Simulation summary

According to r2SCAN with independent particles and HSE06's gap, Sb2O2ICl (P-1) has an absorption coefficient at 350 nm of 11.49 per μm.